1. Ir2FeCr (Pmmm): TM (remark: doubtful) net magnetic moment μ 0.50 μB/atom